* Ba3Rh2Hg2 [C2/m]: r2SCAN mean Bader atomic volume of barium 30.3 Å^3, mean Bader atomic volume of rhodium 26.8 Å^3, mean Bader atomic volume of mercury 39.9 Å^3
* monoclinic tantalum nickel selenide (Ta<sub>2</sub>NiSe<sub>6</sub>) [C2/m]: r2SCAN+rVV10 interband ε<sub>2</sub> at 0.5 eV 9.5, interband ε<sub>2</sub> at 0.75 eV 6.2, interband ε<sub>2</sub> at 1 eV 3.4, interband ε<sub>2</sub> at 1.25 eV 5.9, interband ε<sub>2</sub> at 1.5 eV 5.8, interband ε<sub>2</sub> at 2 eV 9.3
* fergusonite LaNbO<sub>4</sub> [C2/c]: r2SCAN electron effective mass for density of states calculations 3.2 m_e, conduction band effective density of states N<sub>c</sub> at room temperature 1.4e+20 per cm³, energy distance from the lowest conduction band to the next 0.00 eV, effective mass (holes) 2.2 m_e, density-of-states mass m<sub>d</sub>* for holes 4.7 m_e, N<sub>v</sub> at room temperature 2.6e+20 per cm³
* rhombohedral Ba<sub>2</sub>Cu<sub>12</sub>Zn<sub>5</sub> intermetallic [R-3m]: r2SCAN energy width ΔE of the hyperbolic window 0.00 eV, absorptive part ε<sub>2</sub> of the interband dielectric function averaged from 800 to 2500 nm 54
* Sc5Ir4Sn [P4/mmm]: r2SCAN mean Bader atomic volume of scandium 10.2 Å^3, mean Bader atomic volume of iridium 24.3 Å^3, mean Bader atomic volume of tin 30.9 Å^3
* tetragonal V<sub>3</sub>MoRu<sub>2</sub> intermetallic [P4/mmm]: r2SCAN G 110 GPa, elastic modulus 289 GPa, ν 0.31, calculated density 9.13 g cm⁻³, bulk modulus −V(∂P/∂V) 255 GPa, universal anisotropy 0.11
* tetragonal La<sub>2</sub>Pd<sub>4</sub>GeSb<sub>3</sub> [P-4m2]: r2SCAN total DOS at the Fermi energy calculated with SOC 0.41 per eV per atom
* Mn2Ti3O8 [C2/m]: r2SCAN+U shifted to the HSE06 gap refractive index (589 nm, nearly ⊥ bc plane) 2.22, refractive index n<sub>b</sub> at 589 nm 2.32, n (λ = 589 nm, E at 8° to c) 2.35